First-principles data

| Crystal | Case | Functional | Remark | Oxygen partial atomic charge (IAO scheme, ground state) [e] |
|---|---|---|---|---|
| Al2O3 on Al0.25Ga0.75N(0001) | O atom (bonded to 2 Al at 1.70 to 1.72 Å with an angle of 119°; 2.4 Å from the defect's centre; 5.2 Å into the amorphous Al2O3 from the interface at the Ga face (0001) of Al0.25Ga0.75N) at interstitial H (charge -1; 3.4 Å into the amorphous Al2O3 from the interface at the Ga face (0001) of Al0.25Ga0.75N) in a stack | HSE06 hybrid DFT | one small model of the interface; the glass has partly ordered | -0.96 |
| amorphous HfO<sub>2</sub>/amorphous InGaZnO<sub>4</sub> heterostructure | O atom (bonded to 1 Si at 1.66 Å, 1 Ga at 1.89 Å and 1 Zn at 1.99 Å; bonded to the added Si; 4.6 Å into the amorphous InGaZnO4 from the interface) at Si on Ga's site with added H (charge +2; 2.6 Å into the amorphous InGaZnO4 from the interface) in a stack | HSE06 hybrid DFT | one small model of the interface; includes a wider rearrangement of the stack | -0.95 |
| layer of (001)-oriented m-HfO<sub>2</sub> with an amorphous SiO<sub>2</sub> underlayer | O atom (bonded to 2 Si at 1.63 to 1.98 Å and 1 Hf at 2.16 Å; 2.5 Å from the defect's centre; 0.7 Å into the amorphous SiO2 from the interface) at interstitial H (charge -1; 3.1 Å into the amorphous SiO2 from the interface) in a stack | HSE06 hybrid DFT | one small model of the interface | -0.87 |
| SiO<sub>2</sub>-on-silicon system with (001) substrate orientation | O atom (bonded to 2 Si at 1.60 to 1.66 Å with an angle of 136°; 3.3 Å from the defect's centre; 0.6 Å into the Si from the interface) at a Si dangling bond (backed by three Si, a model of the Pb1 centre) with P in place of the Si (charge 0; 0.6 Å into the Si from the interface) in a stack | HSE06 hybrid DFT | one small model of the interface | -0.90 |
| HfO<sub>2</sub>-on-silicon system with (001) substrate orientation | O atom (bonded to 1 H at 0.96 Å and 2 Hf at 2.13 to 2.18 Å; bonded to the added H; 2.3 Å into the amorphous HfO2 from the interface) at an O vacancy with added H (charge +1; 1.7 Å into the amorphous HfO2 from the interface) in a stack | HSE06 hybrid DFT | one small model of the interface; atoms move off their sites; the passivant doesn't stay bonded at the defect | -0.75 |
| amorphous Al<sub>2</sub>O<sub>3</sub>/amorphous InGaZn<sub>4</sub>O<sub>7</sub> heterostructure | O atom (bonded to 3 Al at 1.80 to 1.83 Å; 4.6 Å from the defect's centre; 0.2 Å into the amorphous Al2O3 from the interface) at an O vacancy (charge 0; 2.2 Å into the amorphous InGaZn4O7 from the interface) in a stack | HSE06 hybrid DFT | one small model of the interface | -0.91 |
| amorphous HfO<sub>2</sub>/amorphous In<sub>3</sub>GaZn<sub>2</sub>O<sub>8</sub> heterostructure | O atom (bonded to 1 H at 0.98 Å and 2 Hf at 2.22 to 2.32 Å; bonded to the added H; 5.7 Å into the amorphous HfO2 from the interface) at interstitial H (charge +1; 5.6 Å into the amorphous HfO2 from the interface) in a stack | HSE06 hybrid DFT | one small model of the interface | -0.79 |
| HfO<sub>2</sub>/SiO<sub>2</sub>/(110) Si heterostructure | O atom (bonded to 3 Hf at 2.03 to 2.29 Å; 2.4 Å from the defect's centre; 3.2 Å into the amorphous HfO2 from the SiO2/HfO2 interface nearest the channel's upper face) at an O vacancy (charge 0; 2.9 Å into the amorphous HfO2 from the SiO2/HfO2 interface nearest the channel's upper face) in a stack | HSE06 hybrid DFT | one small model of the interface | -0.79 |